Task: estimate the r2SCAN result for the (11̄0) facet of Ag₁₆Al₁₅BiSe₂₄Te₈ in P1, no. 1.
Answer: surface formation energy 0.38 J m-2

Task: estimate the r2SCAN result for the (312̄) facet of FeGe in C2/m, no. 12.
Answer: surface formation energy 1.32 J m-2

Task: estimate the r2SCAN result for the (20-1) surface of Nb2Ni7 in C2/m (no spin).
Answer: surface formation energy 2.47 J m-2

Task: estimate the r2SCAN+rVV10 result for the (010) facet of Nb₂Ni₅Te₆ in P1̄, no. 2 (nonmagnetic calculation).
Answer: surface formation energy 0.23 J m-2